Calculated properties

Within r²SCAN+rVV10, a surface Cu atom (bonded to 9 Cu, and to N of the adsorbate; 0.2 Å above the adsorbate-free surface's top heavy atom) beside intact adsorbed tBuNH2 on clean Cu(111) (at a coverage of 1.14/nm²) is found to have a minimum Cu–Cu bond length of 2.54 Å, a d_max(Cu–Cu) of 2.62 Å and a Cu–N bond length to the adsorbate of 2.10 Å.